Computed values

hydroxylated MgO(111) substrate with 13.1 × 10¹⁴ bridging OH groups/cm², surface O atom (bonded to H and 3 Mg, and to Ga of the adsorbate; donating 2 H bonds to O; 0.3 Å above the adsorbate-free surface's top heavy atom) beside intact adsorbed GaMe3, θ = 1.09 nm⁻²
functional: r2SCAN+rVV10
bond length d(O-H): 0.98 Å
minimum O–Mg bond length: 2.18 Å
longest O–Mg bond length: 2.26 Å
oxygen–gallium bond distance to the adsorbate: 2.06 Å
shortest H···acceptor distance for H-bonds donated to O: 2.05 Å

a 5-atom In cluster on bare TiC(100), lowest form found, unreacted with the surface
functional: r2SCAN+rVV10
remark: this method missed its lab check; a larger cell may hold a lower, longer shape
island binding energy per atom with respect to well-separated adatoms (> 0 if bound): 0.41 eV
ΔE for detaching one adatom to infinite separation on the surface: 0.60 eV
E$_{b}$/n relative to isolated gas-phase atoms (positive = bound): 2.71 eV
fragmentation energy, N → 3 + 2 atoms, both fragments adsorbed: 1.38 eV

m-zirconia, germanium dopant on a zirconium site paired with a vacant oxygen site, charge -1, spin 1/2, on the O site with 3 Zr at a mean 2.09 Å, about C1 symmetry, nucleus: Zr with 6 O at 2.03 to 2.19 Å, 3.5 Å from the atom with the most spin
functional: r2SCAN on HSE06 geometries
remark: the isotropic part is numerically unsure by about 3 MHz; the isotropic part lacks core polarization; in a test radical the isotropic part was over 25% off the all-electron value
isotropic component of the ⁹¹Zr hyperfine tensor: -23.5 MHz

a-InZnO (In:Zn = 1:2), Zn atom (bonded to 4 O; 2.94 Å from the defect) at interstitial H (charge -1; as H on metal; nearest metals Zn at 1.7 Å, Zn at 1.7 Å, Zn at 2.6 Å, Zn at 2.7 Å and Zn at 2.9 Å)
functional: r2SCAN
remark: such values missed their lab check; a learned potential made the glass; usually not the lowest form at this charge; includes a lasting rearrangement of the glass
electric quadrupole interaction constant C_Q(⁶⁷Zn): -18.4 MHz
asymmetry η$_{Q}$ of the quadrupole coupling tensor: 0.77

tetragonal P42/nmc Hf$_{0.5}$Zr$_{0.5}$O$_{2}$ with Sr substituting 6.25% of the cation sites and charge-compensating vacancies on 3.12% of the O sites, film constrained in plane to the (111) net of the polar phase, biaxially strained by -2%, own lowest-energy orientation, alloy modeled by one Hf$_{15}$Zr$_{15}$Sr$_{2}$O$_{62}$ SQS
functional: r2SCAN
remark: the same calculation in r2SCAN+rVV10 missed its lab check; the tetragonal cell is distorted, and is tetragonal only on average
relative energy with respect to the ferroelectric Pca2_1 film: -34.9 meV per formula unit

sinoite (disilicon dinitride oxide), boron dopant on a silicon site paired with a carbon dopant on a nitrogen site, defect charge -1, electron spin 1/2, point symmetry ~C1
functional: r2SCAN on HSE06 geometries
summed spin population Σρ(B): -0.01 electrons
summed spin population Σρ(C): 0.79 electrons
summed spin population Σρ(N): 0.09 electrons
summed spin population Σρ(O): 0.07 electrons
summed spin population Σρ(Si): 0.06 electrons

monoclinic-phase HfO$_{2}$(010) between two Pt(111) electrodes, O atom (bonded to 3 Hf at 2.03 to 2.16 Å; 0.5 Å from the defect's centre; 3.7 Å into the monoclinic HfO2(010) from the electrode's outer plane) at an O vacancy (4.1 Å into the monoclinic HfO2(010) from the electrode's outer plane) in a stack
functional: PBEsol ΔSCF on r2SCAN geometries
remark: atoms' shifts narrowly missed their lab check; one small model of the interface; atoms move off their sites; the defect has rebonded away from its first site; the shift's zero is unsure by a few tenths of an eV
ΔE$_{B}$(O 1s) with respect to the mean E$_{B}$ 3 to 5.5 Å from the metal in monoclinic HfO$_{2}$(010) without the defect: 0.07 eV
initial-state component of the O 1s CLS vs. the mean line in pristine m-HfO$_{2}$(010) at 3–5.5 Å from the metal: 0.14 eV
final-state relaxation contribution to the O 1s binding energy shift relative to the average for atoms 3 to 5.5 Å from the metal in pristine monoclinic HfO$_{2}$(010): -0.07 eV

InGaZnO$_{4}$ (IGZO) (P2/m, #10), lithium dopant on a zinc site paired with a zinc-on-gallium antisite defect, row-wise ordering of Ga and Zn, pseudo-C1 defect with charge q = +1 and electron spin S = 3/2
functional: DD-PBE0 on HSE06 geometries
summed spin population Σρ(Ga): -0.04 electrons
summed spin population Σρ(In): -0.01 electrons
summed spin population Σρ(Li): -0.01 electrons
summed spin population Σρ(O): 3.03 electrons
summed spin population Σρ(Zn): 0.03 electrons

a-InGaO (In:Ga = 1:2), Ga atom (bonded to 4 O; to 5 O without the defect; 2.68 Å from the defect) at an O vacancy holding one H (charge -1; as H on metal; the missing O was bonded to 2 In and 1 Ga; nearest metals In at 1.9 Å, In at 1.9 Å, Ga at 1.9 Å, In at 3.3 Å and Ga at 3.5 Å)
functional: r2SCAN
remark: not checked against measurements; a learned potential made the glass; metals trap two of the electrons, and in HSE06 such forms are almost never as stable as charge +1; without the cell's charged background, about 0.2 eV higher per unit of positive charge; with the core hole its sign may differ
initial-state Ga 1s core-level shift (CLS) from the mean Ga binding energy in the defect-free film: 0.30 eV
initial-state Ga 1s core-level shift (CLS) from the same atom's binding energy in the pristine structure: 0.19 eV

hydroxylated α-cristobalite SiO$_{2}$(101) (single silanols, 4.9 OH/nm²), gain peak (mostly the umbrella of CH3 bonded to Si) in the infrared difference spectrum (after less before, reacting groups only, field normal to the surface, 20 cm-1 line width) of the step O-H* + SiMe3(OEt) → O-SiMe2(OEt)* + CH4, A$_{cell}$ = 1.6 nm²
functional: r2SCAN+rVV10
remark: such values missed their lab check in r2SCAN+rVV10; the product may have lower forms
wave number (harmonic): 1280 1/cm

pristine Ir(111) slab, band of the C-O stretch of CO bonded to three Ir (one mode per cell) at the reacting site after the step CoCp(CO)2 → Co(C5H5)(CO)* + CO*, A$_{cell}$ = 1.0 nm²
functional: rev-vdW-DF2
remark: the product may have lower forms
mean length of the bonds involved in the stretch: 1.202 Å

aminated m-HfO$_{2}$(001) surface with bridging NH$_{2}$ and bridging OH coverages of 3.8 and 3.8 nm⁻², respectively, surface O atom (bonded to 2 Hf, and to Hf of the adsorbate; accepting an H bond from O; 0.4 Å below the adsorbate-free surface's top heavy atom) beside intact adsorbed HfCl4, θ = 0.95 nm⁻²
functional: PBEsol ΔSCF on r2SCAN+rVV10 geometries
remark: its lab check passed, but had no case like this; the surface is metastable, as it has a lower form
E$_{B}$(O 1s) (adsorbate-free surface E$_{vac}$ = 0, calibrated to one experimental line): 535.15 eV
ΔBE(O 1s) vs. the substrate peak: 0.34 eV

hydroxylated hexagonal La2O3(0001), with 10.0 OH per nm², reaction O-TaCl4* + H2O → O-TaCl3(OH)* + HCl (co-reactant's ligand exchange; following O-H* + TaCl5 → O-TaCl4* + HCl; the grafted Ta is bonded to two O of the surface; one surface proton has also moved), 1.20 nm² cell
functional: ωB97M-V//r2SCAN+rVV10
remark: not checked against measurements; that state lies past the path's highest saddle
energy of adsorption before reaction, with negative values for bound states: -0.83 eV

S in place of one Zr atom 4.6 Å below the Si-terminated ZrSi2(021) surface, axes c < a < b, S relaxes off the site
functional: r2SCAN+rVV10 on rescaled rev-vdW-DF2 geometries
remark: the same calculation in rev-vdW-DF2 missed its lab check on pure metals
ΔE for host + H$_{2}$S(g) → host with S replacing one Zr + H$_{2}$(g) + Zr(s): 4.36 eV

ε-TaN(10$\bar{1}$1), N-terminated, with one top-plane N replaced by In, In does not stay on-site when relaxed
functional: RPBE on rescaled rev-vdW-DF2 geometries
remark: the same calculation in rev-vdW-DF2 missed its lab check on pure metals; metastable, as the impurity lies lower away from the site
E$_{sub}$(In_N) with μ_In = E(InH$_{3}$, g) − 3/2 E(H$_{2}$) and μ_N = E(NH$_{3}$, g) − 3/2 E(H$_{2}$): -0.25 eV

amorphous mixed oxide of indium, gallium and zinc in the atomic proportions 1:3:6, Zn atom (bonded to 4 O; 3.61 Å from the defect) at interstitial H (charge -1; as H on metal; nearest metals Zn at 1.6 Å, In at 2.2 Å, Zn at 2.6 Å, Ga at 2.7 Å and Ga at 3.1 Å)
functional: LAK on r2SCAN geometries
remark: such values missed their lab check; a learned potential made the glass; usually not the lowest form at this charge; includes a lasting rearrangement of the glass
electric quadrupole interaction constant C_Q(⁶⁷Zn): 21.8 MHz